optB86b-vdW gives Hf2ZrN (Immm, orthorhombic) a D(E) averaged from about 0.2 eV below to about 0.2 eV above EF of 0.675 states/eV per atom and a mean Fermi velocity ⟨vF⟩ of 3.006 10⁵ m/s.

As measured, unstrained Au (Fm-3m) has a plasma energy of 8.7 eV. LDA predicts that Au (+0.75% uniaxial strain parallel to [111]) has a D(E) averaged from about 0.2 eV below to about 0.2 eV above EF of 0.292 states/eV per atom, a mean Fermi velocity ⟨vF⟩ of 13.18 10⁵ m/s, a direction-averaged Drude plasma frequency of 8.804 eV, a basal-plane Drude plasma energy ħω_p of 8.824 eV, a ħω_p,c of 8.764 eV and a ρ × λ (directional average) of 8.510 10⁻¹⁶ Ω m².

LDA predicts that CaBi (P63/mmc, hexagonal) has a D(E) averaged from about 0.2 eV below to about 0.2 eV above EF of 0.333 states/eV per atom and a mean Fermi velocity ⟨vF⟩ of 7.806 10⁵ m/s.

r²SCAN gives TaTiNb4Si4 (P4/m, tetragonal) a D(E) averaged from about 0.2 eV below to about 0.2 eV above EF of 0.502 states/eV per atom.

AM05 gives Nb2Ti2CN3 (P2/m, monoclinic) a D(E) averaged from about 0.2 eV below to about 0.2 eV above EF of 0.467 states/eV per atom.

WC predicts that VP (I41md, tetragonal) (in the WP lattice) has a D(E) averaged from about 0.2 eV below to about 0.2 eV above EF of 0.353 states/eV per atom and a mean Fermi velocity ⟨vF⟩ of 2.149 10⁵ m/s.

vdW-DF3-opt2 gives Nb3W (Pm-3n, cubic) (sheared by +2.25% between the [001] and [110] axes) a D(E) averaged from about 0.2 eV below to about 0.2 eV above EF of 1.216 states/eV per atom, a strain energy of 0.008 meV/atom and a τ of 0.105 GPa.

LDA (VWN) predicts that LaSc2Mg3 (P4/mmm, tetragonal) has a D(E) averaged from about 0.2 eV below to about 0.2 eV above EF of 1.153 states/eV per atom.

GFN1-xTB (tight binding) predicts that TiNbSe4 (P2/m, monoclinic) (+2% (001) biaxial strain, out-of-plane dimension fixed) (remark: doubtful: it relaxed to a cell whose proportions differ from the given one's by over 8%) has a D(E) averaged from about 0.2 eV below to about 0.2 eV above EF of 1.445 states/eV per atom, a strain energy of 4.467 meV/atom and a mean in-plane stress σ∥ (positive = tensile) of 1.730 GPa.

MGGAC gives CaAuZn2Sn (I4mm, tetragonal) a D(E) averaged from about 0.2 eV below to about 0.2 eV above EF of 0.392 states/eV per atom.

HSE06 predicts that Mo2IrRh (Cmmm, orthorhombic) has a D(E) averaged from about 0.2 eV below to about 0.2 eV above EF of 0.389 states/eV per atom and a mean Fermi velocity ⟨vF⟩ of 7.964 10⁵ m/s.

GGA-PBEsol gives LiPd2Si (Fm-3m, cubic) a D(E) averaged from about 0.2 eV below to about 0.2 eV above EF of 0.422 states/eV per atom and a mean Fermi velocity ⟨vF⟩ of 7.560 10⁵ m/s.